Calculations on Rb<sub>2</sub>ZnPu<sub>3</sub>O<sub>12</sub> (P-1) with r2SCAN+U yield a formation energy of -2.27 eV per atom.